First-principles data

Crystal, Space group, System, observed, Theory, Result
YBiGaN3, P3m1, -, -, PET-OMAD-S (machine-learned potential), lowest zone-center optical phonon frequency (negative if imaginary) 44.24 cm-1
zincblende AlAs, F-43m, uniaxial strain ε = -2.4% along [001], "unstrained AlAs (F-43m): refractive index = 3.2 (300 K); unstrained AlAs (zincblende, F-43m): electronic permittivity = 8.16", PBE, lowest zone-center optical phonon frequency (negative if imaginary) 346.8 cm-1; average electronic part of the relative permittivity 9.510; zero-frequency electronic refractive index (directional average) 3.084